A Zn atom (neighbours O at 1.95, 1.97, 1.97, 2.12 and 2.37 Å; nearest metal Zn at 2.69 Å; 4.79 Å from the defect) at an O vacancy holding one H (charge 0; as H on metal; the missing O was bonded to 1 Ga and 2 Zn; nearest metals Zn at 1.2 Å, Ga at 1.7 Å, Zn at 2.5 Å, Zn at 3.3 Å and Ga at 3.4 Å) in gallium zinc oxide (amorphous, 1 Ga per 2 Zn) was studied in LAK on r²SCAN geometries (remark: not checked against measurements; a learned potential made the glass; it may ionize in a larger cell; the isotropic part lacks core polarization; this form is never the stable one in HSE06), where its isotropic value of the ⁶⁷Zn hyperfine A tensor equals 17.8 MHz, its ⁶⁷Zn hyperfine principal value (smallest in magnitude) equals 16.7 MHz, its intermediate-magnitude ⁶⁷Zn A-tensor principal component equals 17.0 MHz and its principal value of A(⁶⁷Zn) with the largest magnitude equals 19.8 MHz.